DFT results

At the PET-OMAD-S (machine-learned potential) level, PtPdSi2 (space group No. 26) (remark: without LO-TO splitting) shows a top optical phonon of 391 cm⁻¹. At the PET-MAD-S 1.6 (machine-learned potential) level, W3GeSi5 (space group No. 44) (remark: without LO-TO splitting) shows a top optical phonon of 450 cm⁻¹. At the SevenNet-0 (machine-learned potential) level, NaBiSeTe (space group No. 160) (remark: without LO-TO splitting) shows a top optical phonon of 144 cm⁻¹. At the EAM (force field) level, Fe2CoCu (space group No. 47) (remark: without LO-TO splitting) shows a top optical phonon of 284 cm⁻¹. At the MACE-MPA-0 (machine-learned potential) level, Zn3SSeTe (space group No. 156) (remark: without LO-TO splitting) shows a top optical phonon of 278 cm⁻¹. At the EAM (force field) level, FePtNi2 (space group No. 47) (remark: without LO-TO splitting) shows a top optical phonon of 295 cm⁻¹. At the PET-OMAD-S (machine-learned potential) level, sodium tetraselenophosphate (space group No. 114) (remark: without LO-TO splitting) shows a top optical phonon of 427 cm⁻¹. At the PBE level, InGa2Al2As5 (space group No. 160) (remark: without LO-TO splitting) shows a top optical phonon of 356 cm⁻¹. At the PET-MAD-S 1.6+D3(BJ) (machine-learned potential) level, HfPtSe4 (space group No. 12) (remark: without LO-TO splitting) shows a top optical phonon of 227 cm⁻¹. According to SevenNet-0 (machine-learned potential), MnFeNi2 (space group No. 47) (remark: not the ground state; without LO-TO splitting) has a top optical phonon of 260 cm⁻¹. According to PBE, NiCuAl2 (space group No. 123) (remark: without LO-TO splitting) has a top optical phonon of 341 cm⁻¹. According to Stillinger-Weber (force field), CdZn4S5 (space group No. 160) (remark: without LO-TO splitting) has a top optical phonon of 463 cm⁻¹.